Calculated properties

With r2SCAN+SOC, we obtain for Ge3 La1 V1 in #194 an orbital moments (spins along c, V) of -0.016 μB and an orbital moments (spins along a, V) of -0.024 μB.

Calculations on Ag2 In1 Rh1 Sc4 in #166 with r²SCAN yield an absorption of a small sphere in water (400 to 700 nm) of 20 μm²/μm³ and an absorption of a small sphere in water (700 to 1350 nm) of 8.0 μm²/μm³.

Calculations on Mn2 Se4 Zn1 in #227 with r²SCAN yield an absorption of a small sphere in water (400 to 700 nm) of 15 μm²/μm³ and an absorption of a small sphere in water (700 to 1350 nm) of 17 μm²/μm³.

With r²SCAN, we obtain for L21 Pd2HfGa a bulk modulus of 169 GPa.

With r²SCAN, we obtain for ordered AuIn0.5Al0.5 in #11 a resistivity times mean free path along worst axis of 19.4 ×10⁻¹⁶ Ω m².

With r2SCAN+rVV10, we obtain for C4H5N3S in #2 a mean Bader charge (C) of 0.79 e, a mean Bader charge (H) of 0.16 e, a mean Bader charge (N) of -1.37 e and a mean Bader charge (S) of 0.13 e.

Calculations on C6H4IN3 in #64 with r2SCAN+rVV10 yield a field gradient Vzz (I) of 131 ×10²¹ V/m², a field gradient's asymmetry (I) of 0.05, a quadrupole coupling size (I) of 2183 MHz and a highest NQR line (I) of 654 MHz.

With HSE06, we obtain for Cl5 Cs3 Ni1 in #2 a calculated band gap of 3.8 eV.